First-principles data

amorphous InGaZnO4 (a-InGaZnO4), O atom (bonded to 3 In; 3.77 Å from the defect) at interstitial H (charge -1; as a hydroxyl; nearest metals Ga at 2.3 Å, In at 2.8 Å, In at 2.9 Å, In at 3.2 Å and In at 3.3 Å) by r²SCAN (remark: not checked against measurements; a learned potential made the glass; it may ionize in a larger cell; metals trap two of the electrons, and in HSE06 such forms are almost never as stable as charge +1; without the cell's charged background, about 0.2 eV higher per unit of positive charge; with the core hole its sign may differ) → initial-state ΔBE(O 1s) vs. the O mean in the defect-free film -0.88 eV, initial-state contribution to the O 1s binding energy shift, referenced to the same atom with no defect present 0.00 eV